Simulation summary

With r2SCAN + SOC, we obtain for PtPb₄ in P4/nbm, No. 125 (structure optimized with r2SCAN) an a-axis ρ₀λ figure of merit in the constant-mean-free-path approximation of 22.8 ×10⁻¹⁶ Ω m², a product of bulk resistivity and electron mean free path for current along c, with constant mean free path of 18.1 ×10⁻¹⁶ Ω m² and a resistivity times electron mean free path (same λ for all states, from the directional mean of the conductivity) of 21.0 ×10⁻¹⁶ Ω m².
With HSE06 hybrid DFT, we obtain for Hf₅Sn₄ in P6₃/mcm, No. 193 (structure optimized with r2SCAN) an a-axis ρ₀λ figure of merit in the constant-mean-free-path approximation of 30.5 ×10⁻¹⁶ Ω m², a product of bulk resistivity and electron mean free path for current along c, with constant mean free path of 14.8 ×10⁻¹⁶ Ω m² and a resistivity times electron mean free path (same λ for all states, from the directional mean of the conductivity) of 22.5 ×10⁻¹⁶ Ω m².
With r2SCAN + SOC, we obtain for BaCdGe in P6₃/mmc, No. 194 (structure optimized with r2SCAN) (remark: its Fermi surface is small, so slight doping could change this greatly) an a-axis ρ₀λ figure of merit in the constant-mean-free-path approximation of 166 ×10⁻¹⁶ Ω m², a product of bulk resistivity and electron mean free path for current along c, with constant mean free path of 441 ×10⁻¹⁶ Ω m² and a resistivity times electron mean free path (same λ for all states, from the directional mean of the conductivity) of 210 ×10⁻¹⁶ Ω m².
With DFT (PBEsol), we obtain for HfRe₂ in P6₃/mmc, No. 194 (structure optimized with r2SCAN) an a-axis ρ₀λ figure of merit in the constant-mean-free-path approximation of 12.9 ×10⁻¹⁶ Ω m², a product of bulk resistivity and electron mean free path for current along c, with constant mean free path of 10.6 ×10⁻¹⁶ Ω m² and a resistivity times electron mean free path (same λ for all states, from the directional mean of the conductivity) of 12.0 ×10⁻¹⁶ Ω m².
Calculations on B2 AuCd in Pm3̄m, No. 221 with RPBE (remark: not checked against measurements; the lattice has imaginary phonons at 295 K in one or more functionals) yield a ρλ at constant λ of 9.56 ×10⁻¹⁶ Ω m².
With r2SCAN meta-GGA, we obtain for Y₃Rh₃Ga₈ in Immm, No. 71 (r2SCAN-relaxed structure, a < b < c) an a-axis ρ₀λ figure of merit in the constant-mean-free-path approximation of 18.9 ×10⁻¹⁶ Ω m², a resistivity–mean free path product for transport along b, constant-λ approximation of 16.3 ×10⁻¹⁶ Ω m², a product of bulk resistivity and electron mean free path for current along c, with constant mean free path of 30.7 ×10⁻¹⁶ Ω m² and a resistivity times electron mean free path (same λ for all states, from the directional mean of the conductivity) of 20.4 ×10⁻¹⁶ Ω m².
Calculations on Ru₂Si in Pnma, No. 62 with r2SCAN meta-GGA (remark: not checked against measurements) yield an a-axis ρ₀λ figure of merit in the constant-mean-free-path approximation of 15.7 ×10⁻¹⁶ Ω m², a resistivity–mean free path product for transport along b, constant-λ approximation of 9.18 ×10⁻¹⁶ Ω m², a product of bulk resistivity and electron mean free path for current along c, with constant mean free path of 14.4 ×10⁻¹⁶ Ω m² and a (ρ₀λ)_avg, average over transport directions, constant mean free path of 12.4 ×10⁻¹⁶ Ω m².
Calculations on CaCu₂Si₂ in I4/mmm, No. 139 (structure optimized with r2SCAN) with HSE06 hybrid DFT yield an a-axis ρ₀λ figure of merit in the constant-mean-free-path approximation of 14.1 ×10⁻¹⁶ Ω m², a product of bulk resistivity and electron mean free path for current along c, with constant mean free path of 10.0 ×10⁻¹⁶ Ω m² and a resistivity times electron mean free path (same λ for all states, from the directional mean of the conductivity) of 12.4 ×10⁻¹⁶ Ω m².